When the reaction O-H* + Hf(MeCp)2Me(OMe) → O-Hf(MeCp)2(OMe)* + CH4 (Hf(MeCp)2Me(OMe) = methoxo(methyl)bis(methylcyclopentadienyl)hafnium) at a full inhibitor layer of acetic acid (bound by AcOH + OH* → C2H3O2* + H2O; 3.4 per nm²), less one molecule per cell, on a-SiO₂ slab with 4.1 surface OH per nm² (1.45 nm² periodic slab, gas held at 10 Pa) is calculated with transition-state theory on r2SCAN+rVV10 (remark: not checked against measurements; one patch of a glass that a learned potential made; the slab has a lower form; with estimated vibrations), the log10 of the net rate per site in s⁻¹, ignoring competing reactions (150 °C) is -2.5, the log10 of the net rate per site in s⁻¹, ignoring competing reactions (250 °C) is -2.4 and the log10 of the net rate per site in s⁻¹, ignoring competing reactions (350 °C) is -2.3.